First-principles data

SnAgNi$_{2}$ in Fm$\bar{3}$m (in the Ni$_{2}$MnSn lattice) was studied in WC, where its electronic DOS in a window of about ±0.2 eV centered on the Fermi energy equals 0.504 states/eV per atom, its average v$_{F}$ equals 6.798 10⁵ m/s and its maximum atom-resolved spin moment equals 0.000 μB.